Ru deposition on an Ru(0001) substrate by thermal ALD with sequential exposures to Ru(CH2CHCHCH2)(CO)3 and then N2H4 (doses: 10 Pa for 2 s then 100 Pa for 10 s, with 5 s purges) was studied in a mean-field microkinetic model on optB88-vdW//rev-vdW-DF2 (worse than guessing on published processes) (remark: this model missed its lab check; the precursor already loosens a ligand as it lands; the model has no sink for the precursor's carbon, so any that stays limits growth; no growth of Ru, with solid C favoured; that may be false, as this functional puts deposition too far uphill), where its net Ru loading per cycle at T = 100 °C equals 0.00 atoms/nm², its net Ru loading per cycle at T = 200 °C equals 0.00 atoms/nm² and its net Ru loading per cycle at T = 300 °C equals 0.00 atoms/nm².